Computed values

Within evGW0@r2SCAN, BTe3O3F15 (space group P63/m, no. 176) (biaxially strained by +3% in the (0001) plane, cell otherwise fixed) is found to have a computed band gap Eg of 9.74 eV.
Within GGA-PBEsol, LaCu2AsP (space group Fmm2, no. 42) is found to have a near-Fermi-level density of states (DOS, window half-width ≈ 0.4 eV) of 0.365 states/eV per atom and a configurational energy (Cmcm ordering taken as zero) of -0.910 meV per atom.
Within r²SCAN, intermetallic Mo2Al3 (space group I4/mmm, no. 139) is found to have a near-Fermi-level density of states (DOS, window half-width ≈ 0.2 eV) of 0.467 states/eV per atom.
intermetallic TiAg2Al (space group P4/mmm, no. 123) was studied in PET-OMat-S (machine-learned potential), where its volume equals 16.9 A^3/atom.
Within SevenNet-l3i5 (machine-learned potential), RbLi2BrCl2 (space group Immm, no. 71) (+1.6% strain applied along the [010] axis) is found to have a volume of 25.6 A^3/atom.
intermetallic Pd2Pt2Al (space group I4/mmm, no. 139) (+1% strain applied along the [100] axis) was studied in MS-PBEl, where its computed band gap Eg equals 0.00 eV.
the gold boride Au4B (space group R-3m, no. 166) was studied in PET-OMAD-S (machine-learned potential) (remark: without LO-TO splitting), where its highest-frequency Γ mode without LO–TO splitting equals 498 1/cm.
W3Se3S2Te (space group Cm, no. 8) was studied in HSE06+D3, where its computed band gap Eg equals 1.35 eV.
the strontium yttrium vanadium oxide Sr2YVO6 (space group P21/c, no. 14) (at p = 8 GPa) was studied in CHGNet 0.3.0 (machine-learned potential), where its volume equals 12.9 A^3/atom.
the titanium niobium cobalt germanide Ti2NbCo4Ge4 (space group Immm, no. 71) (+0.75% isotropic strain within the (010) plane) was studied in LDA, where its near-Fermi-level density of states (DOS, window half-width ≈ 0.4 eV) equals 0.792 states/eV per atom.
Within r²SCAN, intermetallic Nb6MgPd3 (space group Amm2, no. 38) is found to have a crystallographic density Dx of 8.754 g/cm3, a mean nearest-neighbour (NN) spacing of 2.753 Å, an a-axis lattice constant of 4.676 Å, a b lattice parameter of 4.679 Å, a lattice parameter c of 15.62 Å and a mean bond length between the Mg site and its 14 nearest neighbours of 3.007 Å.
the lutetium bismuth oxide LuBiO4 (space group P21/c, no. 14) was studied in r2SCAN+D3(BJ), where its directionally averaged hole effective mass (harmonic mean) equals 3.476 m_0.
CuF2 (copper(II) fluoride) (space group P42/mnm, no. 136) was studied in HSE06, where its near-Fermi-level density of states (DOS, window half-width ≈ 0.2 eV) equals 0.460 states/eV per atom.
Within GGA-PBEsol, intermetallic LaGa2 (space group P6/mmm, no. 191) (-1.2% isotropic strain within the (11-20) plane) is found to have an εzz (z normal to the (11-20) plane) of 0.604 %.
Within PET-MAD-S 1.6 (machine-learned potential), Mg2PbSe2Te (space group Cmc21, no. 36) (remark: doubtful: it relaxed to a cell whose proportions differ from the given one's by over 8%) is found to have a minimum optical phonon frequency ω_min at the Γ point (imaginary modes negative) of 38.06 1/cm.
Within LDA, the lead cadmium sulfide PbCd4S5 (space group Imm2, no. 44) is found to have a me* of 0.68 m_0.